Within TASK, perovskite TlMnF3 (+2% uniaxial strain along [001]) is found to have a net spin moment of 0.00 μB per atom.
Within GGA-PBEsol, SnPb5SeTe5 (Pm) is found to have a formation enthalpy of -0.38 eV atom⁻¹.
Within mBEEF, Pb2 Sn1 Te4 Zn1 (#123) (at 2 GPa) is found to have a N(E) within ~0.2 eV of EF of 0.176 states/eV per atom.
Within GGA-PBEsol, Ge3 Si1 Ti2 (#5) is found to have a formation enthalpy of -0.55 eV atom⁻¹.
Within r2SCAN meta-GGA, Cd1 Hg2 Se5 Zn2 (#160) is found to have a computed direct band gap of 0.196 eV.
Within PET-MAD-S 1.6 (machine-learned potential), Mg1 Pb4 S5 (#166) (-0.5% uniaxial strain along [11-20]) is found to have an E_strain of 0.104 meV atom⁻¹ and a stress along the uniaxial loading direction (positive for tension) of -0.272 GPa.
Within PBEsol+SOC, Al1 La2 Ni1 O6 (#148) is found to have a N(E) within ~0.2 eV of EF of 0.298 states/eV per atom, a maximum local spin moment of 0.762 μ_B and a maximum on-site orbital magnetic moment (absolute value) of 0.060 μ_B.
Within DFT-LDA, Br1 Cl2 Cs3 (#187) is found to have an electron effective mass of 0.39 m₀.